DFT results

Within DFT-HSE06, V_O + 2 H near the a-HfO2/a-SiO2 interface (depth in a-HfO2 = 2.7 Å, relative to interface 1) (remark: one site in one model; includes a wider rearrangement of the stack; a lower structure may be missing; the passivant doesn't stay bonded at the defect; not checked against measurements) is found to have an EB (bound if positive) relative to 2 separate interstitial H atoms at 3.8 Å in a-HfO2, for EF = E_VBM(a-HfO2) of -1.60 eV.